Task: estimate the r2SCAN result for cubic SrTiO3 (Pm-3m) with a 12.5% Sb fraction on the Ti sublattice (2.1×10²¹ cm⁻³) (periodic array of neutral dopants, at the undoped r2SCAN lattice) (remark: not checked against measurements; forms that distort the whole host were lower).
Answer: spin-orbit correction to the Fermi energy measured from the conduction band minimum of the undoped host with rigid bands at the same electron density 0.010 eV

Task: estimate the r2SCAN result for cubic SrTiO3 (Pm-3m) with a 12.5% La fraction on the Sr sublattice (2.1×10²¹ cm⁻³) (periodic array of neutral dopants, at the undoped r2SCAN lattice) (remark: not checked against measurements; forms that distort the whole host were lower).
Answer: spin-orbit correction to the Fermi energy measured from the conduction band minimum of the undoped host with rigid bands at the same electron density 0.010 eV

Q: What does r2SCAN give for bulk CdTe (F-43m) in which 1.56% of the tellurium sites are occupied by arsenic (impurity density 2.3×10²⁰ cm⁻³) (periodic array of neutral dopants, at the undoped r2SCAN+rVV10 lattice) (remark: not checked against measurements)?
A: The spin-orbit-induced change in the band-filling energy Ev − EF of the undoped host at equivalent rigid-band hole doping is 0.075 eV.

Task: estimate the r2SCAN result for cubic BN (F-43m) with a 1.56% Be fraction on the B sublattice (1.3×10²¹ cm⁻³) (periodic array of neutral dopants, at the undoped r2SCAN lattice) (remark: not checked against measurements).
Answer: spin-orbit-induced change in the band-filling energy Ev − EF of the undoped host at equivalent rigid-band hole doping 0.007 eV

Task: estimate the r2SCAN result for heavily Sb-doped diamond (Fd-3m, doping concentration 2.8 × 10²¹ cm⁻³, 1.56% of C lattice sites) (periodic array of neutral dopants, at the undoped r2SCAN lattice) (remark: not checked against measurements).
Answer: spin-orbit correction to the Fermi energy measured from the conduction band minimum of the undoped host with rigid bands at the same electron density 0.000 eV

Task: estimate the r2SCAN result for heavily silicon-doped GaAlAs2 (P-4m2) with 6.25% arsenic-site substitution (1.4×10²¹ cm⁻³) (ordered alloy, periodic array of neutral dopants, at the undoped r2SCAN lattice) (remark: not checked against measurements).
Answer: spin-orbit-induced change in the band-filling energy Ev − EF of the undoped host at equivalent rigid-band hole doping 0.094 eV

Task: estimate the r2SCAN result for the F-43m phase of GaP with Zn-for-Ga substitution at 6.25% of the Ga positions (doping level 1.5×10²¹ cm⁻³) (periodic array of neutral dopants, at the undoped r2SCAN lattice) (remark: not checked against measurements).
Answer: spin-orbit-induced change in the band-filling energy Ev − EF of the undoped host at equivalent rigid-band hole doping 0.027 eV

Q: What does r2SCAN give for Zn2SnO4 (P4122):Ce_Zn 12.5%, 3.1×10²¹ cm⁻³ (periodic array of neutral dopants, site beside 4 O, at the undoped r2SCAN lattice) (remark: not checked against measurements)?
A: The spin-orbit correction to the Fermi energy measured from the conduction band minimum of the undoped host with rigid bands at the same electron density is -0.001 eV.

Q: What does r2SCAN give for anatase TiO2 (I41/amd) containing 9.1×10²⁰ cm⁻³ substitutional W on Ti sites (3.12% site fraction) (periodic array of neutral dopants, at the undoped r2SCAN lattice) (remark: not checked against measurements)?
A: The spin-orbit correction to the Fermi energy measured from the conduction band minimum of the undoped host with rigid bands at the same electron density is 0.000 eV.

Task: estimate the r2SCAN result for In2O3 (cubic, Ia-3) with a substitutional Nb content of 4.8×10²⁰/cm³ (1.56% of In lattice sites) (periodic array of neutral dopants, site beside 6 O, at the undoped r2SCAN lattice, site symmetry 2) (remark: not checked against measurements).
Answer: spin-orbit correction to the Fermi energy measured from the conduction band minimum of the undoped host with rigid bands at the same electron density -0.001 eV

Task: estimate the r2SCAN result for Zn-site-doped ZnO (P63mc, [As]/([As]+[Zn]) = 6.25%, N_As = 2.6×10²¹ cm⁻³) (periodic array of neutral dopants, at the undoped r2SCAN lattice, site symmetry m) (remark: not checked against measurements).
Answer: spin-orbit correction to the Fermi energy measured from the conduction band minimum of the undoped host with rigid bands at the same electron density 0.000 eV

Task: estimate the r2SCAN result for bulk AlP (F-43m) in which 3.12% of the aluminum sites are occupied by zinc (impurity density 7.6×10²⁰ cm⁻³) (periodic array of neutral dopants, at the undoped r2SCAN lattice) (remark: not checked against measurements).
Answer: spin-orbit-induced change in the band-filling energy Ev − EF of the undoped host at equivalent rigid-band hole doping 0.019 eV